DFT results

Task: estimate the PBEsol result for Zn2Mg2Se3Te [C2].
Answer: formation energy -0.84 eV/atom